Calculated properties

clean m-ZrO₂(1̄11), surface Zr atom (bonded to 6 O and H; 1.4 Å below the adsorbate-free surface's top heavy atom; one of 3 alike) beside intact adsorbed Si2H6, θ = 0.75 nm⁻²; HSE06 ΔSCF on r2SCAN+rVV10 geometries (remark: its lab check passed, but had no case like this; its calibration, in a metal, may not carry over; at best metastable, as a reacted form is lower; less sure, as electrons probably drifted into a level that the hole pulls down; less sure for a transition metal in a compound); core-level Zr 3d5/2 binding energy (from the vacuum level of the adsorbate-free surface, calibrated to one measured line): 186.69 eV